Computed values

Compound  Symmetry  System  Method  Remark  Result
ZnZr2  I4/mmm  (101) surface, 15.8 Å film  DFT-PBE  -  surface energy per unit area 1.66 J/m^2
VSn<sub>4</sub>S<sub>10</sub>  C2/m, #12  freestanding sheet, 1 monolayer  DFT (LDA)  -  E<sub>vac</sub> − E<sub>F</sub> 6.22 eV
rock salt LaAs (001)  Fm-3m, #225  12.2 Å thin film  MACE-MPA-0 (machine-learned potential)  -  surface energy per unit area 0.57 J/m^2
LiAg<sub>2</sub>Ge  -  (110) thin film, ~9 Å thick  DFT-PBE  -  density of electronic states g(E) within roughly 0.2 eV on either side of the Fermi level 0.332 states/eV per atom
LuGe<sub>2</sub>NbO<sub>8</sub>  I-4m2, #119  -  DFT-r2SCAN  -  compression modulus 206 GPa
Nb<sub>2</sub>CN  P3m1, #156  -  DFT-PBEsol  -  density of electronic states g(E) within roughly 0.2 eV on either side of the Fermi level 0.698 states/eV per atom; mean magnitude of the group velocity on the Fermi surface 3.666 10⁵ m/s
In<sub>3</sub>As<sub>2</sub>Sb  P3m1, #156  Sn<sub>Sb</sub> center, sublattice concentration 1/4  r²SCAN+rVV10  doubtful: the moment doesn't fit the electron count, so bands are partly filled on this k-mesh  calculated energy gap between occupied and unoccupied states 0.000 eV
β-Ge<sub>3</sub>N<sub>4</sub>  -  C<sub>N</sub> center (site 1 of 2), sublattice concentration 1/24  DFT-PBEsol  -  net spin magnetisation per cell 1 Bohr magnetons; maximum local spin moment 0.410 Bohr magnetons
BN  F-43m  (110) surface, 3.8 Å film  DFT-r2SCAN  -  valence band maximum below the vacuum level 6.45 eV
InAlPAs  Pmm2  Mg substituting for Al, 1 in 8  DFT-PBEsol  doubtful  substitution energy E<sub>sub</sub> 0.70 eV
ZrMoN<sub>2</sub>  P-6m2, #187  Hf<sub>Zr</sub> center, doped with 25% hafnium  LAK  -  density of electronic states g(E) within roughly 0.4 eV on either side of the Fermi level 0.439 states/eV per atom
HfTiN2  P4/mmm  (110) surface, 4.3 Å film  MACE-MPA-0 (machine-learned potential)  -  surface energy per unit area 1.37 J/m^2
SnCuO2  P4mm  Cd substituting for Cu, 1 in 8  PBE+D3(BJ)  -  unit-cell edge length a 3.845 Å; c lattice constant 4.248 Å; doped-site bond distance d<sub>avg</sub>, averaged over the 4 nearest neighbours 2.314 Å; atomic volume change ΔΩ/Ω<sub>0</sub> 2.680 %
V<sub>3</sub>Al  Pm-3n, #223  neutral Va<sub>Al</sub> center, calculated in a cell of 32 atoms  optB86b-vdW  -  density of electronic states g(E) within roughly 0.4 eV on either side of the Fermi level 1.569 states/eV per atom
MoGeSi (110)  I4mm, #107  9.3 Å thin film  WC  -  density of electronic states g(E) within roughly 0.2 eV on either side of the Fermi level 0.586 states/eV per atom
Fe<sub>3</sub>Ni<sub>2</sub> (0001)  R-3m, #166  4.0 Å thin film  DFT-r2SCAN  -  E<sub>vac</sub> − E<sub>F</sub> 4.51 eV
W<sub>3</sub>GeSi<sub>5</sub> (001)  C2, #5  13.3 Å thin film  DFT-PBE  doubtful: it includes the strain energy of another functional's geometry  surface energy per unit area 1.95 J/m^2
In<sub>3</sub>AlGa<sub>2</sub>N<sub>6</sub>  P31m, #157  -  PET-OMat-S (machine-learned potential)  -  G<sub>VRH</sub> 76.79 GPa; isotropic Young's modulus in the Voigt–Reuss–Hill (VRH) scheme 194.5 GPa; max. Γ phonon freq. (computed cell) 675.4 1/cm; energy of mixing ΔE<sub>mix</sub> (reference states: InGaN<sub>2</sub> and InAlN<sub>2</sub>, both in space group P3m1) -1.181 meV/atom; Poisson's ratio (Voigt–Reuss–Hill average) 0.267; H<sub>V</sub> (empirical estimate) 11.60 GPa
Al<sub>3</sub>In<sub>3</sub>Se<sub>4</sub>S<sub>2</sub>  -  freestanding sheet  DFT-PBE  doubtful  valence band maximum below the vacuum level 6.09 eV
SnPtS<sub>4</sub>  P2/m, #10  -  PET-OMAD-S+D3(BJ) (machine-learned potential)  -  lowest optical phonon frequency at Γ (imaginary shown as negative) 97.29 1/cm
NbWMo<sub>2</sub>Te<sub>8</sub>  P-6m2, #187  -  DFT-PBE  doubtful: it includes the strain energy of another functional's geometry  energy of mixing ΔE<sub>mix</sub> (reference states: WMoTe<sub>4</sub> and NbMoTe<sub>4</sub>, both in space group P-6m2) 1.792 meV/atom
KSbSe<sub>2</sub> (001)  P2/c, #13  6.3 Å thin film  DFT-PBE  -  E<sub>vac</sub> − E<sub>CBM</sub> 3.78 eV
Si6GeC5  C2  -  vdW-DF-C09  doubtful  density of electronic states g(E) within roughly 0.4 eV on either side of the Fermi level 0.125 states/eV per atom
fluorite-type PtIn<sub>2</sub> (110)  -  11.3 Å thin film  DFT-PBEsol  -  average nearest-neighbor distance 2.733 Å; film thickness (nucleus to nucleus) 9.066 Å; separation of the closest pair of atoms 2.704 Å